## orthorhombic ordered GeSe0.5S0.5 (space group No. 26)
strained cells' levels (r²SCAN, without spin-orbit coupling) results
electron deformation potential: 5.4 eV

## triclinic Be2Nb2O7 (beryllium niobium oxide) (space group No. 2)
HSE06 hybrid DFT results
calculated band gap E_g: 4.15 eV

## columbite-type ZnV2O6
r²SCAN+U results
calculated density: 4.84 g/cm3
ΔE vs. competing phases: 9 meV/atom
experimental value: ZnV2O6 (C2): density 4350 kg/m³

## triclinic Sr3Ti2Ge(BO3)6 (space group No. 2)
r2SCAN meta-GGA results
electronic dielectric permittivity ε_el (r2SCAN meta-GGA): 3.48

## cubic Ir3Sn3Ge4 (iridium tin germanide) (space group No. 229)
r2SCAN meta-GGA results
ΔE_f: -0.23 eV per atom

## cubic Fe3Zn intermetallic (space group No. 225), double counting: fixed, bands: r2scan, kelvin: 600
r²SCAN+DMFT at 600 K with a fixed double counting results
sensitivity of the electrical resistivity to a factor-of-ten decrease in the assumed scattering rate: 8 %
DMFT power factor in the paramagnetic state at 600 K: 0.6 μW/(cm K²)
κ_el (DMFT, PM phase, T = 600 K): 9.7 W/(m K)

## cubic K2HfReO6 (potassium hafnium rhenium oxide) (space group No. 225)
r²SCAN+rVV10 results
ΔE vs. competing phases: -12 meV/atom

## tetragonal Sr7Bi2F10 (strontium bismuth fluoride) (space group No. 139), (105)-oriented surface
r2SCAN meta-GGA results
WF: 2.50 eV

## YInTeSe (space group R3m)
HSE06+D3 results
total magnetic moment per atom: 0.00 μ_B/atom

## orthorhombic K2FeGeO4 (space group No. 20)
r²SCAN+U results
average volume per atom: 15.8 Å³/atom

## monoclinic Cu3Zn2Ga intermetallic (space group No. 13)
r2SCAN meta-GGA results
incompressibility: 131 GPa

## monoclinic CuSbTe2 (space group No. 12)
r²SCAN+rVV10 results
calculated density: 6.61 g/cm3
cohesive energy: 3.06 eV per atom

## orthorhombic Ca3Ti2O7 (calcium titanium oxide) (space group No. 62)
r2SCAN meta-GGA results
electronic dielectric permittivity ε_el (r2SCAN meta-GGA): 4.89

## trigonal LaTiSbO6 (space group No. 149)
r2SCAN meta-GGA results
calculated density: 5.48 g/cm3
ΔE vs. competing phases: 8 meV/atom
cohesive energy: 5.98 eV per atom

## Rh3VO6 (space group R3), temperature: 300
r²SCAN+U results
remark: without scattering by spins
maximum directional κ_L at 300 K from the r2SCAN+U phonon Boltzmann transport equation: 37.89 W/(m K)
average lattice thermal conductivity of the isotopically pure crystal at 300 K (BTE, r2SCAN+U): 37.05 W/(m K)
a-axis lattice thermal conductivity κ_lat at 300 K (r2SCAN+U, phonon BTE): 36.61 W/(m K)
lattice contribution to the thermal conductivity along b at 300 K (Peierls–Boltzmann equation, r2SCAN with a Hubbard U correction): 36.61 W/(m K)
κ_L along c at 300 K (r2SCAN+U, phonon BTE): 37.89 W/(m K)

## Mn2Ga3CrO8 (space group R-3m)
r²SCAN+U results
calculated density: 5.47 g/cm3
ΔE vs. competing phases: 1 meV/atom